1. Zr2AuAg [P4/mmm]: HSE06 mean density of states in a window of roughly ±0.4 eV centred on E_F 0.901 states/eV per atom
2. Ba8Sr6Ir [R-3], K substituting for Ba (12-fold site), 1 in 16: r2SCAN lattice parameter a 11.80 angstrom, unit-cell parameter c 21.88 angstrom, average of the 12 shortest interatomic distances from the doping site 4.500 angstrom, volumetric strain based on volume per atom 0.274 %
3. Cu₄Mg₂Ca [#140]: HISS mean density of states in a window of roughly ±0.4 eV centred on E_F 0.324 states/eV per atom
4. Ag₂MgGeS₄ [#82], (100)-oriented surface, 5.6 Å thick: vdW-DF3-opt2 electron affinity χ 4.26 eV
5. TiAgCuMgS₄ [#82]: AM05 cell volume per atom 20.6 A^3/atom
6. RhZrSc₄ [#12], (110)-oriented surface, 6.3 Å thick: PET-OMat-S (machine-learned potential) γ_surf 1.32 J/m2
7. Fr₅Br₂I₃ [#12], (110)-oriented surface, 5.1 Å thick: HSE06 electron affinity χ 1.83 eV
8. NbNiTe5 [Cmcm], sheet, 2 layers: rev-vdW-DF2 electron work function 4.77 eV
9. 12H-cadmium diiodide [#164], freestanding sheet, layer count 3: r²SCAN+D4 ionization potential 6.66 eV
10. Hf4NbC2N3 [Cm]: PET-MAD-S 1.6 (machine-learned potential) lowest optical phonon frequency at Γ (imaginary shown as negative) 120.2 1/cm
11. Sn2CdTeS2 [Cmcm]: PET-OMat-S (machine-learned potential) highest Γ-point phonon frequency of the simulation cell 246.7 1/cm
12. WMoIrAg [Pmma], (100) surface, 8.9 Å film: PBEsol electron work function 5.06 eV
13. NaBe4As3 [P4/mmm], neutral H interstitial, 64-atom cell, from the pure elements: AM05 (remark: doubtful: it includes the strain energy of another functional's geometry) ΔE_f 2.09 eV
14. Cs4RhO4 [I4/m], (100) surface, 12.9 Å film: HSE06 (remark: not the ground state) γ_surf 0.29 J/m2
15. Mn3FeAl4 [P4/mmm], Zn substituting for Fe, 1 in 4: PBEsol+DMFT largest local d moment surviving at long times in the paramagnet 2.350 μ_B, highest instantaneous on-site magnetic moment of the d electrons 2.808 μ_B
16. Mg2Cu3Ga [P63/mmc]: SevenNet-l3i5 (machine-learned potential) C44 23.52 GPa, polycrystalline Poisson's ratio ν (Hill average) 0.362, longitudinal sound speed in the polycrystalline material 4.763 km s⁻¹, transverse acoustic velocity v_T in polycrystalline form 2.216 km s⁻¹, Debye temperature Θ_D from the average sound velocity 301.5 K
17. MnPt5 [Cmmm]: PET-OMat-S (machine-learned potential) heat of formation -0.25 eV atom⁻¹
18. PbBiO2Cl [Cmcm], (110) surface, 5.1 Å film: HSEsol ionization potential 6.06 eV
19. Ni₅Ir [#38], neutral Ir-site vacancy, 36-atom simulation cell: r²SCAN+rVV10 mean density of states in a window of roughly ±0.4 eV centred on E_F 1.258 states/eV per atom, spin polarisation near the Fermi level -64.98 %, net μ_spin per cell 26.71 μ_B, largest local spin magnetic moment μ_spin 0.897 μ_B
20. YGe₂NbO₆ [#38]: SevenNet-l3i5+D3(BJ) (machine-learned potential) heat of formation -2.17 eV atom⁻¹
21. SrMgAl2Si2 [P-3m1]: HSE06 calculated band-gap energy 0.00 eV
22. Li₂NaKS₂ [#99], neutral S-site vacancy (site 2 of 2), 24-atom simulation cell: r2SCAN mean radial displacement of the defect's first coordination shell (positive outward) 0.041 angstrom, greatest distance moved by any host atom 0.099 angstrom
23. Si2CN4 [Pc], Nb substituting for Si, 1 in 8: MS2 calculated largest energy gap near the Fermi level 2.374 eV, calculated ε(lowest unoccupied) − ε(highest occupied) 0.603 eV
24. RhAuIn4 [P4/mmm], (101) surface, 14.8 Å film: BEEF-vdW calculated band-gap energy 0.00 eV
25. SnPd₂ [#189], (101̄0)-oriented surface, 19.2 Å thick: r2SCAN γ_surf 1.33 J/m2
26. GaB₄P₄Sb [#82], neutral Sb-site vacancy, relative to the pure elements, supercell of 40 atoms: r2SCAN ΔE_f 4.03 eV
27. SnSi₈C [#160], (112̄0)-oriented surface, 7.5 Å thick: r2SCAN mean density of states in a window of roughly ±0.2 eV centred on E_F 0.228 states/eV per atom
28. Cs4BeP2 [R-3m], (11-20) surface, 9.0 Å film: r²SCAN+SOC electron affinity χ 1.52 eV
29. SrCa3Pt [Pm-3m]: r2SCAN heat of formation -0.48 eV atom⁻¹
30. Hf3GaO [Cmcm]: PBEsol heat of formation -1.33 eV atom⁻¹
31. Y2CrMnO6 [P21/c]: HSE06 (remark: not the ground state) magnetic moment 0.70 Bohr magnetons per atom
32. Ga₃In₅Te₈ [#139], neutral In-site vacancy (site 2 of 2), relative to the pure elements, supercell of 32 atoms: PBEsol ΔE_f 0.71 eV